First-principles data

Within rev-vdW-DF2//r²SCAN+rVV10, F2 on hydroxylated rutile SnO2(110) (4.7 terminal OH, 4.7 bridging OH per nm²) (coverage 0.78 per nm², reacted: split into OHF (with OH from the surface, unbound) and F (on Sn), 1 F-F bond opened) (remark: not checked against measurements; depends on the slab's thickness; other products may be lower) is found to have a ΔE_ads, reactive, from the gas phase (exothermic < 0) of -1.89 eV. Within HSE06, a Si vacancy near the interface of SiO2 on 4H-SiC(11-20) (4-fold C-coordinated site in 4H-SiC, 3.8 Å away from interface 2) (remark: one site in one model; the defect moves or rebonds away from this site; this method missed its lab check) is found to have an E_vert(+2 → +1) − EV in 4H-SiC of 1.63 eV, a Franck-Condon shift in the final state of the +2 → +1 charge transition of 0.37 eV, an E_vert(+1 → +2) − EV in 4H-SiC of 0.88 eV, a Franck-Condon shift in the final state of the +1 → +2 charge transition of 0.39 eV and a mass-weighted displacement ΔQ between charge states +2 and +1 of 0.9 amu^½ Å. Arsenic-site nitrogen neighboring a gallium vacancy (N_As–V_Ga) in cubic GaAs (charge -2, spin 1/2, about C1 symmetry, nucleus: As with 3 Ga at 2.44 to 2.47 Å, with the most spin) was studied in PBEsol on HSE06 geometries, where its CQ(⁷⁵As) equals 34.0 MHz and its Voronoi spin population of the atom equals 0.217 electrons. Within LDA, the polar o-phase of HfO2 (Pca2₁) (film orientation (011), biaxial strain -3%, switching mode uniform, path via tetragonal) (remark: not checked against measurements) is found to have a switching barrier Eb of 59.9 meV per formula unit and a ferroelectric polarization Ps along c, half of the total reversal 2P_s of 61.9 μC cm⁻². the unimolecular decomposition of AlH3(PH3)(g) to AlH2(PH3)(g) and H(g) was studied in r²SCAN-D4//ωB97X-D3(BJ) (remark: not checked against measurements), where its BDE(0 K) equals 3.36 eV. An O atom (bonded to 3 In at 2.04 to 2.08 Å) in non-crystalline In-Ga oxide of metal composition In:Ga = 1:1 (pristine, quenched model 2) was studied in LAK on r²SCAN geometries (remark: such values missed their lab check; a learned potential made the glass), where its C_Q(¹⁷O) equals 5.55 MHz. splitting of CCHCH2CHCCCH2CO* into co-products CH2CCCHCH2CHC* and CO* on the (111) face of iridium was studied in harmonic transition-state theory on optB88-vdW//rev-vdW-DF2 (remark: the same calculation in rev-vdW-DF2 missed its lab check on barriers), where its decadic logarithm of the forward rate coefficient in s⁻¹ at 200 °C equals 6.0, its decadic logarithm of the forward rate coefficient in s⁻¹ at 300 °C equals 7.4, its decadic logarithm of the forward rate coefficient in s⁻¹ at 400 °C equals 8.4 and its log10 of the reverse reaction rate per site in s⁻¹ at unit coverages and 300 °C equals 1.9. Within r²SCAN+rVV10, H2O adsorbate on the unpassivated Ta-terminated θ-TaN(0001) surface (molecular adsorption, coverage 1.12 nm⁻²) (remark: the surface is metastable, as it has a lower form; at best metastable, as a reacted form is lower in r2SCAN+rVV10) is found to have a q_ads (Bader, net) of -0.02 e and an adsorption-induced work function change of -0.77 eV. Within ωB97M-V/SMD//B3LYP-D4 with no outer waters, aqueous [Ni(C4H5NO4)(H2O)3] (octahedral, triplet, ligand bound by 1 amine N and 2 carboxyl O; ligand, in any protonation state: L-aspartate) is found to have a highest occupied molecular orbital (HOMO) energy of -9.494 eV, an E_LUMO (possibly a diffuse state) of 0.612 eV, a solvation energy from a continuum solvent model of -275.2 kJ/mol and a dipole moment μ of 22.17 D. Within PBE0-D3(BJ), the gas-phase reaction SnCl3(OEt) → SnCl2(OEt) + Cl is found to have a reactant Sn-Cl distance to the leaving group of 2.304 angstrom, an overall Wiberg-Mayer bond order between the leaving ligand and the rest of the complex of 0.82, an inverse compliance constant of the breaking bond of 236 N/m, a Bader fragment charge of the leaving ligand before dissociation of -0.54 e and an electronic dissociation energy with fragments kept at their geometries in the reactant of 362 kJ/mol. The reaction N-SiH(NMe2)2* + NH2 → N-Si(NMe2)2* + NH3 (hydrogen abstraction by a radical; following N-H* + SiH(NMe2)3 → N-SiH(NMe2)2* + HNMe2; the grafted Si is bonded to one NH of the surface) on β-Si3N4(0001) with 6.0 NH2 and 6.0 NH per nm² (1.50 nm² cell) was studied in r²SCAN+rVV10, where its Δμ⊥ per cell after the step vs. the surface before it (positive outward, any gas product removed) equals 0.02 e Å. Hafnium-site gallium (Ga_Hf) in monoclinic HfZrO4 (Pc, No. 7) (N↑ − N↓ equivalent to 2 μB at q = +1 and 1 μB at q = 0, higher-lying local minimum at q = +1) was studied in DD-r²SCAN (remark: the same atoms are lower as another defect; such values missed their lab check), where its classical (Franck-Condon) emission energy for radiative electron capture at charge +1 equals 4.13 eV. Within LDA, polar orthorhombic (Pca21) ZrO2 with Al on 6.25% of the cation sites and compensating vacancies on 1.56% of the O sites ((001) film with εxx = εyy = 0% in the film plane, one quasirandom Zr30Al2O63 supercell, monodomain, index 1 for the long axis, index 3 for the polarization direction relative to fluorite) (remark: not checked against measurements) is found to have a piezoelectric stress coefficient e33 of -1.50 C m⁻², a piezoelectric stress coefficient e31 of -0.88 C m⁻², a piezoelectric stress coefficient e32 of -1.73 C m⁻², a piezoelectric stress coefficient e15 of -0.17 C m⁻² and a piezoelectric stress coefficient e24 of 1.04 C m⁻². Within HSE06, one added water molecule (whole or as two hydroxyls) in amorphous Ga-Zn oxide (Ga:Zn = 1:1) (at a site beside a void where it rests at charge 0 as two hydroxyls, with O bonded to Ga at 1.88 Å, Ga at 1.98 Å, and O bonded to Ga at 2.00 Å, Ga at 2.14 Å, Ga at 2.20 Å, Fermi level at the conduction band minimum, against water vapour) (remark: a learned potential made the glass; not checked against measurements, and a related check on crystals missed; without dispersion; one site in one model) is found to have an energy required to form the defect in charge state 0 of -0.27 eV. Within optB88-vdW//rev-vdW-DF2, W(CH3NCH2)(N(CH3)2) adsorbed on Si-terminated tetragonal WSi2(112) (remark: the same calculation in rev-vdW-DF2 missed its lab check) is found to have a formation energy relative to W(s), CH4(g), NH3(g) and H2(g) of 2.13 eV. A C atom (bonded to 3 H and C) of intact adsorbed EtCOOH on unpassivated silicon (100) in the p(2×2) tilted-dimer structure (areal coverage of 0.85 per square nanometer) was studied in HSE06 ΔSCF on r²SCAN+rVV10 geometries, where its C 1s binding energy (referenced to the vacuum level of the adsorbate-free surface, calibrated to one measured line) equals 289.58 eV. Within transition-state theory on rev-vdW-DF2//r²SCAN+rVV10 (no better than guessing on published processes), the initial uptake of MoCl5 after the inhibitor (dimethylamino)trimethylsilane (100 Pa; a full layer wherever it stays) on bare Mo(110) versus 4H-SiC(0001), with one OH on each top Si atom (10 Pa precursor partial pressure) (remark: this method missed its lab check on sticking probabilities; first steps on ideal surfaces, not a film's selectivity; this approach missed its lab check on selectivity; uptake on Mo(110) may be too high; uptake on hydroxylated SiC may be too high) is found to have a log10 of the uptake rate on Mo(110) over that on hydroxylated SiC at 250 °C of 9.4, a log10 of the uptake rate on Mo(110) over that on hydroxylated SiC at 400 °C of 8.7 and a log10 of the uptake rate on Mo(110) over that on hydroxylated SiC at 550 °C of 8.2. The reaction O-[C5H13O2Si]* + Hf(NMe2)4 → O-Hf(NMe2)3* + [C5H13O2Si]NMe2 (Hf(NMe2)4 = tetrakis(dimethylamido)hafnium) at a full inhibitor layer of trimethoxy(propyl)silane (bound by Si(nPr)(OMe)3 + H* → SiC5H13O2* + CH4O; 2.0 per nm²), less one molecule per cell, on amorphous WO3 with 4.1 OH/nm² (model of the native oxide on W) (in-plane cell area 1.46 nm²) was studied in HSE06-D3(BJ)//r²SCAN+rVV10 (remark: not checked against measurements; one patch of a glass that a learned potential made), where its E(adsorbed products) − E(separated reactants) equals -0.41 eV. Within RPBE on rescaled r²SCAN geometries, a free-standing (110) slab, 0.63 nm thick, of cubic RuAl (Pm-3m, No. 221) (slab of 3 atomic layers, ordered O adlayer (7.9 atoms/nm²) on the top surface, 300 K, transport along [001]) (remark: not checked against measurements; functionals differ widely on its moments) is found to have a width-normalised ballistic conductance for a chemical potential shift of -0.2 eV of 11.1 G₀/nm, a width-normalised ballistic conductance for a chemical potential shift of -0.1 eV of 10.6 G₀/nm, a width-normalised ballistic conductance for a chemical potential shift of +0.1 eV of 9.01 G₀/nm and a width-normalised ballistic conductance for a chemical potential shift of +0.2 eV of 7.82 G₀/nm. AlN(0001) (0.75 ML NH2 and 0.25 ML NH3 filling the Al top sites) + 1.0 HF adsorbed per nm² (1.00 nm² slab cell) was studied in r²SCAN+rVV10 (remark: the polar slab has an unscreened field), where its number of severed backbonds in the slab cell equals 0.0. Within r²SCAN, an In atom (neighbours O at 2.11, 2.13, 2.16 and 2.18 Å; H at 1.96 Å; nearest metal Ga at 3.40 Å; 1.96 Å from the defect) at an O vacancy holding one H (charge 0; as H on metal; the missing O was bonded to 3 In; nearest metals In at 2.0 Å, In at 2.1 Å, In at 2.1 Å, Ga at 3.5 Å and In at 3.8 Å) in a-In–Ga–Zn–O with cation ratio In:Ga:Zn = 3:1:1 (remark: not checked against measurements; a learned potential made the glass; it may ionize in a larger cell; this method's Ga and In couplings were 30 to 70% too small in two measured radicals; the isotropic part lacks core polarization; this form is never the stable one in HSE06) is found to have a ¹¹⁵In hyperfine tensor average (Axx + Ayy + Azz)/3 of 119 MHz, a smallest-magnitude eigenvalue of the In-115 hyperfine matrix of 107 MHz, a middle eigenvalue of the In-115 hyperfine matrix (ordered by magnitude) of 108 MHz and a principal value of A(¹¹⁵In) with the largest magnitude of 143 MHz. [Cr(C2H4NO2)(H2O)4]²⁺ in aqueous solution (octahedral, quartet, ligand bound by 1 amine N and 1 carboxyl O; ligand, in any protonation state: glycinate) was studied in B3LYP-D4/C-PCM with no outer waters, where its max. harmonic vib. freq. equals 3795 1/cm. The reaction O-H* + HfCl4 → O-HfCl3* + HCl at a full inhibitor layer of aniline (bound by aniline → C6H6N* + H*; 1.4 per nm²) on amorphous SiO2 after drying, with exposed, strained Si and a free OH coverage of 1.4 per nm² (10 Pa gas pressure, 1.45 nm² cell) was studied in transition-state theory on HSE06-D3(BJ)//r²SCAN+rVV10 (remark: not checked against measurements; one patch of a glass that a learned potential made; the slab has a lower form; with estimated vibrations), where its log10(net TOF / s⁻¹) at 150 °C, without competing reactions equals 4.1, its log10(net TOF / s⁻¹) at 250 °C, without competing reactions equals 4.1 and its log10(net TOF / s⁻¹) at 350 °C, without competing reactions equals 4.0. Within r²SCAN with semicore states, an In atom (bonded to 5 O at 2.05 to 2.20 Å) in InGaZnO4 (amorphous, quench rate = 270 K/ps) (pristine, quenched model 7) (remark: such values missed their lab check, which had only other elements; a learned potential made the glass; the sign means little, as η is near 1) is found to have a ¹¹⁵In quadrupolar coupling constant C_Q of 211 MHz. Within PBE0-D3(BJ)//ωB97X-D3(BJ), the gas-phase silylation Rh(acac)3 + SiH4 → Rh(SiH3)(acac)2 + Hacac (Hacac: acetylacetone (enol), acac: acetylacetonate) (remark: not checked against measurements) is found to have a ΔH_rxn at 298 K of -14.4 kJ/mol. Within HSEsol, nitrogen-site carbon (C_N) in sinoite (Si2N2O) (most stable configuration of each charge state) (remark: not checked against measurements) is found to have an E(1−/0) - E_VBM of 2.62 eV, a ∂(ε(0/-1) − E_VBM)/∂P of 16 meV/GPa and a shift per unit pressure of the (0/-1) trap depth measured from the conduction band edge, EC − ET of 43 meV/GPa. Within r²SCAN+rVV10, a surface Zr atom (bonded to 6 O, and to O of the adsorbate; 1.8 Å below the adsorbate-free surface's top heavy atom; one of 2 alike) beside reacted HCOOH (split into CHO2 (on Zr) and H (on O)) on hydroxylated monoclinic ZrO2(-111), with 4.5 bridging OH per nm² (coverage 0.75 per nm²) (remark: other products may be lower) is found to have a length of the shortest zirconium–oxygen bond of 2.06 angstrom, a distance from Zr to its farthest bonded O neighbor of 2.21 angstrom and a surface–adsorbate Zr–O bond length of 2.29 angstrom. Within r²SCAN-D4//ωB97X-D3(BJ), the reactant complex of the gas-phase protolysis Al(CH3)3 + HN(CH3)2 → Al(N(CH3)2)(CH3)2 + CH4 (singlet) (remark: not checked against measurements) is found to have an enthalpy relative to the separated reactants at 298 K of -117.6 kJ/mol. the sublimation 1/2 Hf2(NMe2)8(s) → HfC8H24N4(g) (molecular crystal in the C2/c structure, primitive cell of 2 formula units) was studied in rev-vdW-DF2 (remark: this method missed its lab check on differences between like compounds), where its ΔE_ZPE (gas minus crystal) equals -9.0 kJ/mol. Within r²SCAN+rVV10, SiH3(NiPr2) on fluorinated β-phase Ga2O3(010) with terminal and bridging F densities of 2.9 and 8.7 nm⁻² (molecular adsorption, coverage 0.73 nm⁻²) (remark: the surface is metastable, as it has a lower form; at best metastable, as a reacted form is lower in r2SCAN+rVV10) is found to have a shortest H_ads–Ga_surf bond distance of 1.70 angstrom, a maximum adsorption-induced Si–H bond length change of 0.114 angstrom, a maximum adsorption-induced Si–N bond length change of -0.033 angstrom and a maximum adsorption-induced C–N bond length change of 0.015 angstrom. loss of one H from BHOC(CF3)(CHC(CF3)(O))* to form BOC(CF3)(CHC(CF3)(O))* and H* on copper (111) was studied in optB88-vdW//rev-vdW-DF2 (remark: the same calculation in rev-vdW-DF2 missed its lab check), where its energy barrier for the surface reaction from the adsorbed initial state equals 0.57 eV. Mo substituting for Ta in amorphous Ta4N5 (unweighted average over sites) was studied in r²SCAN (remark: not checked against measurements; a learned potential made the glass; the electronic state varies in some hops; sites were chosen for an easy hop of the host's atom), where its migration energy for exchange with a neighbouring Ta vacancy equals 0.99 eV and its excess activation energy of vacancy-mediated hopping over Ta's own (hop barrier difference less vacancy binding) equals 0.45 eV.